In5AlP3Sb3 (P3m1, no. 156)
functional: r²SCAN
bulk modulus: 55 GPa

MgZn3S3Te (R3m, no. 160)
functional: PET-OMat-S (machine-learned potential)
bulk modulus: 54 GPa

ZrRuCoAl (F-43m, no. 216), on the lattice of ZrRuCoGa
functional: r²SCAN
bulk modulus: 195 GPa

Li3AgH4Se4 (P2)
functional: GGA-PBEsol
bulk modulus: 20 GPa

ScAl4N5 (Imm2)
functional: GGA-PBEsol
bulk modulus: 187 GPa

ZnS (P42/mnm, no. 136)
functional: Stillinger-Weber (force field)
bulk modulus: 91 GPa
expt.: ZnS (zincblende, F-43m): bulk modulus = 76 GPa

Ac2SH4 (R-3m, no. 166)
functional: HSE
bulk modulus: 68 GPa

TaMoCo5Pt (C2, no. 5)
functional: PET-OMat-S (machine-learned potential)
bulk modulus: 233 GPa

CuSn2As3 (Cc)
functional: PET-OMAD-S (machine-learned potential)
bulk modulus: 60 GPa

CrAu3 (I4/mmm, no. 139)
functional: PET-OMat-S (machine-learned potential)
bulk modulus: 94 GPa

Cu6TaVTe8 (P-4m2, no. 115)
functional: MACE-MPA-0 (machine-learned potential)
bulk modulus: 29 GPa

ZrTiMo2Si2 (Pmn21, no. 31)
functional: PET-MAD-S 1.6 (machine-learned potential)
bulk modulus: 159 GPa

C15 RbBi2
functional: LDA
bulk modulus: 37 GPa

Sc2GeSe4 (C2/m)
functional: MACE-MPA-0 (machine-learned potential)
bulk modulus: 47 GPa

TeAsBr (C2/m)
functional: HSE06+D3
bulk modulus: 19 GPa

Ni3Al (Cmmm, no. 65)
functional: HSE
bulk modulus: 192 GPa
expt.: Ni3Al (L1_2, Pm-3m): bulk modulus = 179.3 GPa

Ca2ZnO3 (P-3m1, no. 164)
functional: PBEsol+D3(BJ)
bulk modulus: 147 GPa

MgCd2Sc6Al3 (C2/m), on the lattice of MgCd2Sc6In3
functional: r²SCAN
bulk modulus: 55 GPa

MnZrO3 (R3c, no. 161)
functional: rigid-ion Morse (force field)
bulk modulus: 177 GPa

LaRuC2 (Cmcm, no. 63)
functional: MACE-MPA-0 (machine-learned potential)
bulk modulus: 175 GPa

Zr3Pd (Pm-3n, no. 223)
functional: HISS
bulk modulus: 124 GPa

Al2SiO5 (Cmcm, no. 63)
functional: MACE-MPA-0 (machine-learned potential)
bulk modulus: 222 GPa
expt.: Al2SiO5 (sillimanite, Pnma): bulk modulus = 171.4 GPa

orthorhombic CaZrO3
functional: rigid-ion Morse (force field)
bulk modulus: 176 GPa
expt.: bulk modulus = 154 GPa (GdFeO3-type perovskite, isothermal, from high-pressure compression)

Co2Ga2Sn (P-3m1, no. 164)
functional: GGA-PBEsol
bulk modulus: 145 GPa